First-principles data

- TiFe (Cmmm): DFT (r2SCAN) largest site-resolved magnetic moment 2.14 Bohr magnetons, saturation magnetization 0.18 T, magnitude of the spin polarisation P at the Fermi energy 4 %
- Li$_3$SbS$_4$ (P$\bar{4}$3m): DFT (r2SCAN) volumetric mass density 1.96 g/cm^3, cohesion energy 3.28 eV atom⁻¹
- CaYNiSi$_2$ (Cmcm): DFT (r2SCAN) formation energy per atom -0.7 eV atom⁻¹
- YO(OH) (P6$_3$mc): r2SCAN+rVV10 net magnetization 0.0 μB/atom